CsCl-type CsBr in Pm-3m by r2SCAN+rVV10 → hydrostatic bulk modulus 18.1 GPa; vs measured: bulk modulus 15.9 GPa (single crystal, 293 K, from single-crystal elastic constants)